the gas-phase reaction Ir(MeCp)(C2H4)2 → Ir(C2H4)2 + MeCp was studied in ωB97M(2)//PBE0-D3(BJ) (remark: not checked against measurements; far from the other functionals), where its bond dissociation enthalpy at 298 K equals 396.4 kJ/mol.

A freestanding 3.02-nm-thick (111)-oriented thin film of W (space group Im-3m) (33 atomic layers thick, [10-1] transport direction, T = 300 K) was studied in r²SCAN (remark: not checked against measurements), where its ballistic conductance per width (Fermi level shifted by -0.2 eV) equals 17.4 G₀/nm, its ballistic conductance per width (Fermi level shifted by -0.1 eV) equals 17.7 G₀/nm, its ballistic conductance per width (Fermi level shifted by +0.1 eV) equals 16.4 G₀/nm and its ballistic conductance per width (Fermi level shifted by +0.2 eV) equals 17.2 G₀/nm.

Within r2SCAN with HSE06 band edges, substitutional As on the O site in HfZrO4 (space group Cmmm) (4g site, 1 × Hf + 2 × Zr at avg. 2.10 Å) (remark: this method missed its lab check on levels) is found to have a zero phonon line (hole capture at charge -1) of 2.81 eV, a relaxation energy (hole capture at charge -1) of 0.93 eV, a mean phonon energy (hole capture at charge -1) of 55 meV, a lower bound on the Huang Rhys factor (hole capture at charge -1) of 16.8, a classical barrier to nonradiative capture (hole capture at charge -1) of 0.95 eV and an emission width at 300 K (hole capture at charge -1) of 0.60 eV.

An F atom (bonded to N; one of 3 alike) of intact adsorbed NF3 on Ru(0001) (clean surface) (surface concentration Γ = 0.99 nm⁻²) was studied in r2SCAN on r2SCAN+rVV10 geometries (remark: at best metastable, as a reacted form is lower), where its Bader charge of F (ground state) equals -0.30 e, its Bader charge of F (with the core hole, counting its charge) equals 0.11 e and its adsorbate's gain of Bader electrons with the core hole (which overstates the charge transfer) equals 0.81.

hydrogen interstitial defect in amorphous In-Ga-Zn oxide of metal composition In:Ga:Zn = 4:1:1 (N = 174 atoms, sample 6) was studied in DD-PBE0 (remark: a learned potential made the glass; not checked against measurements), where its transition level below conduction band (+1/-1, between each charge's most stable site, counting only the hydride at -1) equals -1.01 eV and its transition level below conduction band (+1/-1, between each charge's most stable site) equals -0.30 eV.

Within rev-vdW-DF2, CH3N(CH3)CHC(CH2)O* → CH3N(CH2)CHC(CH2)O* + H* on Cu(111) is found to have a C-H distance in the transition state (breaking bond) of 1.84 Å, a magnitude of the transition state's imaginary frequency (rigid slab) of 604 cm-1, a net Bader charge on the adsorbate in the transition state of -0.57 e and a zero-point correction to the forward barrier of -0.17 eV.

Within HSE06+D3(BJ), Cl on S's site near the interface of amorphous HfO2 on monolayer MoS2 (at a depth of 1.3 Å in single-layer MoS2 from interface 1) (remark: one site in one model; a metastable level; includes a wider rearrangement of the stack; this method missed its lab check) is found to have a transition level above valence band of monolayer MoS2 (0/-1) of 2.02 eV.

Within RPBE + transition-state theory with r2SCAN vibrations, AuAl (space group P2_1/m) (0.2 at.% excess Al, monoclinic angle β = 92°) (remark: the same calculation in r2SCAN missed its lab check on diffusion in compounds; a lower path may exist) is found to have a Arrhenius activation energy at 300 °C of the net-transport (not tracer) diffusivity of whole formula units (across (001)) of 1.71 eV, a log10 of the net-transport (not tracer) diffusivity of whole formula units in cm²/s at 100 °C (across (001)) of -22.0, a log10 of the net-transport (not tracer) diffusivity of whole formula units in cm²/s at 300 °C (across (001)) of -15.0 and a log10 of the net-transport (not tracer) diffusivity of whole formula units in cm²/s at 400 °C (across (001)) of -12.8.

the nitrogen-on-oxygen substitutional defect in amorphous indium-gallium-zinc oxide (In:Ga:Zn molar ratio of 1:2:1) (O site with Ga–O = 1.84 Å, Zn–O = 1.92 Å and In–O = 2.10 Å before defect formation) was studied in HSE (remark: a learned potential made the glass; not checked against measurements, and a related check on crystals missed; one site in one model; includes a lasting rearrangement of the glass), where its reaction energy of filling the O vacancy (negative if favourable) (from ½N2, charge 0 when empty and -1 when filled, Fermi level at the conduction band minimum) equals -0.01 eV and its reaction energy of filling the O vacancy (negative if favourable) (from ½N2, charge +2 when empty and -1 when filled, Fermi level at the conduction band minimum) equals -0.09 eV.

H_i near the a-HfO2/a-Al2O3 interface (within amorphous Al2O3, 1.9 Å off interface 2, attached to 1 O in charge state q = +1, to 2 Hf in charge state q = -1) was studied in HISS (remark: one site in one model; shallow levels aren't counted; its depth differs with its charge), where its stable charge with the Fermi level at the VBM of amorphous HfO2 equals 1 e and its stable charge with the Fermi level at the CBM of amorphous HfO2 equals -1 e.

Within HSE06 on r2SCAN geometries, a Ga atom (bonded to 5 O; 2.70 Å from the defect) at interstitial H (charge -1; as a hydroxyl; nearest metals Ga at 2.5 Å, Ga at 2.5 Å, Ga at 2.6 Å, Ga at 2.7 Å and Ga at 2.7 Å) in amorphous Ga2O3 (remark: such values missed their lab check; a learned potential made the glass; metals trap two of the electrons, and in HSE06 such forms are almost never as stable as charge +1; includes a lasting rearrangement of the glass) is found to have a quadrupole coupling C_Q of ⁷¹Ga of 10.1 MHz.

the reaction Co(acac)3(g) + SiH4(g) → CoSi(s) + 9/4 CH3CHCHC(CH3)O(g) + 15/4 CO(g) + 7/2 H2(g) (acac: acetylacetonate) was studied in RPBE//rev-vdW-DF2 (remark: this method missed its lab check, putting depositions too far uphill), where its electronic reaction energy equals 3.36 eV, its reaction free energy with each gas at 1 bar (200 °C) equals -2.95 eV, its reaction free energy with each gas at 1 bar (300 °C) equals -4.10 eV and its reaction free energy with each gas at 1 bar (400 °C) equals -5.25 eV.